Simulation summary

| Formula | System | Method | Remark | Bond length d(C-H) [Å] | Bond length d(C-O) [Å] | Height relative to the topmost heavy atom of the surface before adsorption [Å] |
|---|---|---|---|---|---|---|
| a-SiO₂ with OH coverage of 4.1 nm⁻² | C atom (in C3H9O3Si; bonded to 3 H and O; one of 3 alike) of the adsorbed product of the step O-H* + SiPh(OMe)3 → O-Si(OMe)3* + C6H6, at a coverage of 0.69/nm² | r2SCAN+rVV10 | one small patch, and a learned potential made the glass; the surface is metastable, as it has a lower form; the product may have lower forms | 1.09 | 1.43 | 1.3 |